compound; space group; system; theory; result
Al5Cu3NiCo; P4mm, tetragonal; (110) face, 4.1 Å thick film; PBEsol; calculated E_g 0.00 eV
Au3LaGe; Cm, monoclinic; -; PET-OMat-S (machine-learned potential); atomic volume 21.9 Å³/atom